Computed values

## lanthanum- and cerium-doped Pca2_1 ZrO<sub>2</sub> with the two dopants on 6.25% and 3.12% of the cation sites respectively and 1.56% of the O sites vacant for charge compensation, zero stress, single Zr<sub>29</sub>La<sub>2</sub>CeO<sub>63</sub> SQS, homogeneous polarization switching via Pbcm, O ions crossing the cation planes
HSE06 on r²SCAN+rVV10 geometries results
remark: not checked against measurements
polarization reversal barrier: 150.4 meV per formula unit

## wurtzite-structure GaN with 33.3% of its cation sites occupied by Y, ε = -1% (biaxial), (0001) film, Ga<sub>32</sub>Y<sub>16</sub>N<sub>48</sub> SQS supercell, collective wurtzite-to-wurtzite inversion via the layered-hexagonal geometry
DFT (LDA) results
remark: not checked against measurements
polarization reversal barrier: 365.4 meV per formula unit
energy of the polarization-reversed state with respect to the starting state, for a fixed dopant arrangement: 0.6 meV per formula unit

## oxygen-doped wurtzite GaN (6.25% of the anion sites) with 2.08% compensating cation vacancies, zero stress, Ga<sub>47</sub>N<sub>45</sub>O<sub>3</sub> supercell, homogeneous polarization switching via the layered hexagonal phase
DFT (LDA) results
remark: not checked against measurements
polarization reversal barrier: 446.1 meV per formula unit
energy of the polarization-reversed state with respect to the starting state, for a fixed dopant arrangement: 0.0 meV per formula unit

## wurtzite-structure Al<sub>0.75</sub>Sc<sub>0.25</sub>N with 4.17% of its cation sites occupied by Y, zero external stress, single Al<sub>34</sub>Sc<sub>12</sub>Y<sub>2</sub>N<sub>48</sub> SQS cell, lowest-lying free (unconstrained) switching path found, 48-f.u. cell
DFT (r2SCAN) results
remark: not checked against measurements
polarization reversal barrier: 68.4 meV per formula unit

## wurtzite AlN with In on 16.7% of the cation sites, (0001) film at -3% biaxial strain, one quasi-random Al40In8N48 cell, lowest unconstrained path found for polarization reversal in 48 formula units
DFT (LDA) results
remark: not checked against measurements
polarization reversal barrier: 114.5 meV per formula unit

## cation-codoped polar orthorhombic HfO<sub>2</sub> containing Al (6.25% of cation sites) and Ta (6.25% of cation sites), no applied stress, Hf<sub>28</sub>Al<sub>2</sub>Ta<sub>2</sub>O<sub>64</sub> quasirandom supercell (one configuration), homogeneous reversal via polar-spacer layer interchange
HSE06 on r²SCAN+rVV10 geometries results
remark: not checked against measurements; may be too low, as this method's own top may lie elsewhere
polarization reversal barrier: 15.1 meV per formula unit

## vacancy-compensated Ga-doped Pca2₁ Hf<sub>0.5</sub>Zr<sub>0.5</sub>O<sub>2</sub>, Ga on 6.25% of cation sites and vacancies on 1.56% of O sites, (111) layer under equibiaxial strain of -1%, one Hf<sub>15</sub>Zr<sub>15</sub>Ga<sub>2</sub>O<sub>63</sub> special quasi-random cell, domain-wall-free switching through Pbcm with oxygen displaced across the cation layers
DFT (PBEsol) results
remark: not checked against measurements
polarization reversal barrier: 133.5 meV per formula unit
energy of the polarization-reversed state with respect to the starting state, for a fixed dopant arrangement: 4.9 meV per formula unit
spontaneous polarisation along c, taken as half the switched charge: 70.4 μC/cm²

## titanium-doped ZrO<sub>2</sub> in the polar Pca2_1 phase, Ti on 6.25% of cation sites, (001) layer, -2% biaxial strain, one quasi-random Zr<sub>30</sub>Ti<sub>2</sub>O<sub>64</sub> structure, lowest polarization-inversion path found with no constraint on the path, 32 formula units
DFT (LDA) results
remark: not checked against measurements; the path passes a structure below both polar states
polarization reversal barrier: 27.2 meV per formula unit